- NaLiFe2F6 (Amm2, No. 38), [001] axis strained uniaxially by -2%: PBEsol magnetization M 0.80 μ_B/atom
- La2YLuO6 (Pm, No. 6), [010] axis strained uniaxially by -2.4%: PBE longest center-to-vertex distance in the Y coordination polyhedron 2.749 Å, ⟨ε_⊥⟩ 1.061 %
- ordered In0.625Sc0.375N (Cmm2, No. 35): PBEsol volume per atom 15.0 Å^3/atom
- baddeleyite-type titanium(IV) oxide (P21/c, No. 14), sheared by +3% between the [001] and [010] axes: PBE E(ε) − E(0) 1.246 meV/atom, shear stress τ 1.317 GPa
- copper selenophosphate (Pmn21, No. 31), (100)-plane biaxial strain: +1%: r²SCAN E(ε) − E(0) 1.539 meV/atom, mean in-plane normal stress in the tension-positive convention 1.311 GPa
- K2SnBr6 (Fm-3m), at 2 GPa: MACE-MPA-0 (machine-learned potential) lowest optical-branch frequency at the BZ center (negative for an imaginary mode) -29.64 cm^-1
- B3Al2Sb5 (Imm2, No. 44): SevenNet-0 (machine-learned potential) heat of formation 0.25 eV/atom
- In3GaPAs3 (Pmm2, No. 25), +1.5% [100] uniaxial strain, lateral dimensions fixed: LAK computed band gap 0.44 eV